First-principles data

1. N<sub>3</sub>S<sub>3</sub>Cl<sub>3</sub> (R3m): HSE06+D3 ΔH<sub>f</sub> 0.25 eV per atom
2. YH<sub>3</sub> (Pm-3m): r²SCAN ΔH<sub>f</sub> -0.30 eV per atom [observed: YH3 (hexagonal, P-3c1): formation enthalpy -265.7 kJ/mol (298 K)]